[r2SCAN] (3 0 -1) Al5Cu4Ni surface (C2/m, #12), nonmagnetic calculation: surface energy per unit area = 1.7 J m⁻²
[r2SCAN+rVV10] (1 0 1) C4S6 surface (P2_1/c, #14): surface energy per unit area = 0.2 J m⁻²
[PBEsol] Bi2Os2O7 (Fd-3m), (100) surface: surface energy per unit area = 0.9 J m⁻²
[r2SCAN+rVV10] (0 1 0) CoFe3Ga surface (Cm, #8): surface energy per unit area = 2.4 J m⁻²
[r2SCAN+rVV10] (0001) ε-indium monoselenide surface: surface energy per unit area = 0.1 J m⁻²
[r2SCAN+rVV10] LaGaTe2 (P21/m), (012) surface: surface energy per unit area = 0.6 J m⁻²
[r2SCAN] (2 1 0) GaNbOs2 surface (Fm-3m, #225): surface energy per unit area = 3.0 J m⁻²
[r2SCAN] (0001) AlCo2Fe2 surface (R-3m, #166): surface energy per unit area = 2.7 J m⁻²